Computed values

the Ge–O–Si³⁺ hop of P at Si(111)/SiO2 (interface model A, substitutional Ge at one Si³⁺ site, across 36, θ(Si–O–Si) = 152°) was studied in HSE06, where its formation energy relative to the atom in crystalline Si equals 2.31 eV, its energy change in the hop equals 0.840 eV and its migration barrier equals 1.31 eV.
Ga for Si in plane 1 (site 1, with 1 Ge and 3 Si as neighbours) at a contact of amorphous Ti0.33(Si,Ge)0.67 on Si0.5Ge0.5, sample 3 was studied in a tunnelling model on HSE06 + spin-orbit coupling, where its log10 of the contact resistivity in Ω cm² equals -9.11.
O/Pt_2ML/Zn(0001) (+1.4% strain) was studied in BEEF-vdW (Quantum ESPRESSO, free layers: 2, k points: 12, layers: 4), where its O adsorption energy at 1/4 ML equals -0.68 eV.
sample 4 of the contact of amorphous Ni0.50Si0.50 on silicon with Si replaced by S at plane 2, site 2 (4 Si neighbours) was studied in r²SCAN, where its volume added by the dopant equals 4.06 Å³, its energy left once the dopant is taken out equals -7e-05 eV and its volume change left once the dopant is taken out, in size equals 0.27 Å³.
Within HSE06 + spin-orbit coupling, P_Si at the a-Ti0.50Si0.50/Si contact (sample 26, plane 2, site 2, neighbours: 1 Ti, 4 Si) is found to have a segregation energy from the bulk of -0.55 eV and a shift of the electron barrier of -0.108 eV.
Within HSE06 (our DFT code, on a learned potential's structure, mesh ang: 24), Ir Σ11(113) with Si_Ir at the tight GB site is found to have a segregation energy per defect of -0.17 eV.
substitutional C on Ge site 3 (4 Ti and 3 Si neighbors) in the amorphous Ti0.50(Si,Ge)0.50 contact film on Si0.5Ge0.5 (wide sample 3) was studied in HSE06 + spin-orbit coupling, where its segregation energy from the bulk equals -0.6 eV and its shift of the electron barrier equals -0.048 eV.
Within r²SCAN, the O-doped Ir Σ19(331) grain boundary (interstitial site 1) is found to have an excess volume of 0.713 Å and a specific resistance of 0.739 fΩ m².
H3CH2Si–OH bond insertion by AlH was studied in CCSD(T) (PySCF, basis: cc-pV(T+d)Z), where its reaction energy equals -147.69 kJ/mol.
the Ru (21-30) GB decorated with O on the dilated substitutional site was studied in r²SCAN (CP2K, on a learned potential's structure, mesh ang: 28, transmission mesh ang: 130), where its specific resistance equals 0.708 fΩ m².
substitutional As on Si site 1 (3 Ge and 1 Si neighbours) in plane 5 of the a-Ti0.50(Si,Ge)0.50/Si0.5Ge0.5 contact (wide sample 4) was studied in r²SCAN, where its volume added by the dopant equals 3.54 Å³, its energy left once the dopant is taken out equals 0.00024 eV and its volume change left once the dopant is taken out, in size equals 0.30 Å³.
the Cu Σ11(113) grain boundary with C at interstitial sites 1 and 3 (3-fold supercell) was studied in r²SCAN, where its segregation energy per defect equals -0.68 eV, its boundary energy equals -0.33 J/m², its excess volume equals 0.560 Å and its specific resistance equals 0.638 fΩ m².
Within HSE06, the B jump along Si(0)-Si(2+)-O in model B of the SiO2/Si(001) interface (entry 34, with Si-Si distance 2.34 Å and Si-O-Si angle 145°) is found to have a formation energy relative to the atom in crystalline Si of 1.52 eV, an energy change in the hop of 0.470 eV and a migration barrier of 1.07 eV.
Within PET-MAD (a learned potential), a Σ9(114) grain boundary in W with Si at interstitial site 1 and C at interstitial site 3 is found to have a segregation energy per defect of -1.75 eV, a boundary energy of -0.23 J/m² and an excess volume of 0.874 Å.
the O-Si⁴⁺-O pathway for silicon migration around site 9 in glassy SiO2 with a single O vacancy (θ(Si-O-Si) = 118° and 126°) was studied in HSE06, where its formation energy relative to the atom in crystalline Si equals 5.93 eV.
the P-on-Si substitution with 1 Ti, 1 Ge and 2 Si neighbours at the a-Ti0.50(Si,Ge)0.50-on-Si0.5Ge0.5 contact (layer 1, site 1, sample 3) was studied in a tunnelling model on HSE06 + spin-orbit coupling, where its log10 of the contact resistivity in Ω cm² equals -8.88.
Within r²SCAN (our DFT code, on VASP's structure), Sb for Ge in plane 3 (site 4, with 1 Ti, 1 Ge and 3 Si as neighbours) at a contact of amorphous Ti0.33(Si,Ge)0.67 on Si0.5Ge0.5, sample 4 is found to have a segregation energy from the bulk of -0.36 eV and a shift of the electron barrier of -0.207 eV.
Within HSE06 + spin-orbit coupling, In_Si at the a-Ti0.50Si0.50/Si contact (sample 11, plane 1, site 1, neighbours: 3 Ti, 3 Si) is found to have a segregation energy from the bulk of -1.65 eV and a shift of the electron barrier of 0.05 eV.
Within r²SCAN (VASP, on a learned potential's structure, cutoff ev: 450, mesh ang: 45), the Cu Σ11(332) grain boundary is found to have a boundary energy of 0.793 J/m².
Within HSE06, arsenic diffusion along the Si³⁺–O–Si⁴⁺ bridge (no. 6, bond angle 131°) in SiO2/Si(110) interface model A is found to have a formation energy relative to the atom in crystalline Si of 3.19 eV.
interstitial Sb in the amorphous film of an a-Ti0.50Si0.50/Si contact (site 1, 4 Ti and 5 Si neighbors, sample 23) was studied in HSE06 + spin-orbit coupling, where its segregation energy from the bulk equals -1.01 eV and its shift of the electron barrier equals -0.077 eV.
Within r²SCAN (our DFT code, on a learned potential's structure, grain ang: 14, mesh ang: 32, relaxed ang: 10), Mo Σ3(110) twist GB with O_i at site 1 is found to have a segregation energy per defect of -1.53 eV.
Within HSE06, B migration along O-Ge-O with Ge substituting for Si⁴⁺ in amorphous SiO2 (model A, charge state +1, around site 76, Si-O-Si angles 137° and 158°) is found to have a formation energy relative to the atom in crystalline Si and a host with the same charge of -3.63 eV.
Within r²SCAN, a Σ27(115) CSL boundary in rhodium with S substituted for the loosely packed Rh atom is found to have a segregation energy per defect of -0.82 eV, a boundary energy of 0.71 J/m² and an excess volume of 1.22 Å.
O hopping along Si²⁺-O-Si⁴⁺ at a Si(111)/SiO2 interface, model E (across 10: Si-O-Si 126°) was studied in HSE06, where its formation energy relative to the atom in crystalline Si equals 4.20 eV.
the N-doped Rh Σ19(331) grain boundary (interstitial site 1) was studied in r²SCAN (our DFT code, on a learned potential's structure, coarse mesh), where its segregation energy per defect equals -0.97 eV and its boundary energy equals 0.31 J/m².
germanium diffusion via O–Si⁴⁺–O around site 8 in SiO2/Si(110) interface model D (∠Si–O–Si = 127° and 136°) was studied in r²SCAN (CP2K, relaxed, cutoff ry: 1400, force limit: 0.02, spin orbit: False), where its formation energy relative to the atom in crystalline Si equals 2.88 eV.
the indium dopant on germanium site 15 (surrounded by 5 Ti, 2 Ge and 2 Si) in an amorphous Ti0.50(Si,Ge)0.50 contact layer on Si0.5Ge0.5 (wide sample 4) was studied in r²SCAN (VASP, unrelaxed, k points: 3, spin orbit: False), where its segregation energy from the bulk equals -0.29 eV and its shift of the electron barrier equals 0.003 eV.
substitutional Ga on Si site 1 (2 Ti and 4 Si neighbors) in the film of the amorphous Ti0.50Si0.50/Si contact (sample 6) was studied in HSE06 (our DFT code, unrelaxed, k points: 2), where its segregation energy from the bulk equals -0.98 eV and its shift of the electron barrier equals 0.156 eV.
the S-doped Cu Σ11(113) grain boundary with one loose-site substitution per 3-fold cell was studied in r²SCAN, where its segregation energy per defect equals -0.23 eV, its boundary energy equals 0.24 J/m² and its excess volume equals 0.627 Å.
an O adlayer on a monolayer Mo film on the Au(111) substrate was studied in BEEF-vdW (VASP), where its O adsorption energy at 1/4 ML equals -4.70 eV and its O adsorption energy from 1/4 to 1/2 ML equals -4.41 eV.
Cu Σ3(110) twist GB with C_Cu (loose site) and S_Cu (tight site) was studied in PET-MAD (a learned potential, grain ang: 15, relaxed ang: 10), where its segregation energy per defect equals -0.45 eV and its excess volume equals 0.970 Å.